DFT results

SiC [F-43m], Ni on Si's site at the Si core of the 90° Shockley partial, Burgers vector 1/6⟨112⟩, line along ⟨110⟩, glide plane (111), core structure: glide set, with the double-period reconstruction, one defect per 12.3 Å of line
functional: dielectric-dependent r2SCAN hybrid on r2SCAN geometries
remark: the same calculation in r2SCAN missed its lab check in Si
defect–dislocation binding energy at midgap EF, q = 0 at the core and q = -1 in the bulk, positive for attraction: 2.28 eV